1. At3Ga2 [I41/amd], (110) plane strained biaxially by -1.5%: DFT (LDA) (remark: doubtful) density of states within about 0.2 eV of the Fermi level 0.162 states/eV per atom